Simulation summary

When fluorite-type CoSi<sub>2</sub> in Fm-3m, no. 225 (-1% (001) biaxial strain) is calculated with DFT (PBEsol), the near-Fermi-level density of states (DOS, window half-width ≈ 0.2 eV) is 0.338 states/eV per atom, the average band velocity magnitude at E<sub>F</sub> is 7.526 10⁵ m/s, the strain energy per atom is 1.780 meV/atom and the mean in-plane normal stress in the tension-positive convention is -2.286 GPa.

When RuWC<sub>2</sub> in P3m1, no. 156 is calculated with PET-MAD-S 1.6 (machine-learned potential), the lowest zone-center optical phonon frequency (negative if imaginary) is 73.31 1/cm.